r2SCAN meta-GGA run on BaTaO3 (Pm-3m) finished: density = 8.88 g/cm³, energy above competing phases = 40 meV/atom, cohesive energy = 6.85 eV/atom, states at Fermi level = 0.23 per eV per atom
r2SCAN meta-GGA run on Ba2Al7Si (P4mm) finished: bulk modulus = 56 GPa